First-principles data

- BaSrZrTiO6 in Pmm2, No. 25: MACE-MPA-0 (machine-learned potential) heat of formation -3.31 eV atom⁻¹
- Hf4Si3Ge in Cmmm, No. 65: LDA heat of formation -0.54 eV atom⁻¹
- SnTiMoS6 in Cm: LDA heat of formation -0.90 eV atom⁻¹
- Gd2IrGe3 in P6_3/mmc, No. 194: PBE+U heat of formation -0.76 eV atom⁻¹
- Ni3Sb4O6F6 in I-43m: PBE+U heat of formation -2.05 eV atom⁻¹
- EuGeN2 in P3m1, No. 156: r2SCAN+rVV10 (remark: doubtful: it includes the strain energy of another functional's geometry) heat of formation -0.49 eV atom⁻¹
- AgAuO in Cmme, No. 67: PBE+D4 heat of formation -0.03 eV atom⁻¹
- alpha-titanium monoxide in C2/m, No. 12: PBE (remark: doubtful: it includes the strain energy of another functional's geometry) heat of formation -2.65 eV atom⁻¹; vs experiment: formation enthalpy -542.7 kJ/mol (monoclinic, 298 K)
- Y2Sc3GaN6 in Cm, No. 8: PBE heat of formation -1.45 eV atom⁻¹
- Mg5S4Se in Imm2: LDA (remark: doubtful: it includes the strain energy of another functional's geometry) heat of formation -1.38 eV atom⁻¹
- GeSi3O8 in Immm, No. 71: PBE heat of formation -2.34 eV atom⁻¹
- H2Sb2HfO6 in P-3m1, No. 164: MACE-MPA-0+D3(BJ) (machine-learned potential) heat of formation -1.53 eV atom⁻¹
- Sc2Cr17C2 in C2/m, No. 12: PBE heat of formation 0.06 eV atom⁻¹
- NiAs-type molybdenum mononitride: PET-OMat-S (machine-learned potential) heat of formation -0.23 eV atom⁻¹; vs experiment: MoN (phase not stated): formation enthalpy -70 kJ/mol
- TiNbCN in Cm, No. 8: PET-MAD-S 1.6 (machine-learned potential) heat of formation -1.26 eV atom⁻¹
- NaLiO in F-43m: r2SCAN+D3(BJ) (remark: doubtful: it includes the strain energy of another functional's geometry) heat of formation -1.56 eV atom⁻¹